Simulation summary

* Mg2 Ni9 Pr1 (R-3m, #166): DFT (r2SCAN) (remark: 4f moments left out) log moment slope with log volume 1.36, hydrostatic bulk modulus 142 GPa
* Ir1 O6 Y2 (P2_1/c, #14): DFT (r2SCAN) log moment slope with log volume 0.21, hydrostatic bulk modulus 48.8 GPa